{"formula": "Al2Li5", "sg": "C2/c, no. 15", "xc": "DFT (r2SCAN)", "average Li-site bond length (12 nearest neighbors) [angstrom]": 2.898}
{"formula": "Li", "sg": "I4/mmm, no. 139", "xc": "DFT (PBEsol)", "remark": "doubtful", "average Li-site bond length (12 nearest neighbors) [angstrom]": 3.052}
{"formula": "AgCuFe2Li6", "sg": "Cm, no. 8", "xc": "DFT (r2SCAN)", "average Li-site bond length (12 nearest neighbors) [angstrom]": 2.813}
{"formula": "Au6Fe2Li", "sg": "C2/m, no. 12", "xc": "DFT (PBEsol)", "average Li-site bond length (12 nearest neighbors) [angstrom]": 2.770}